Computed values

Crystal, Theory, Cell volume per atom [Å3/atom]
cubic double perovskite PIN, r2SCAN+rVV10+SOC, 13.7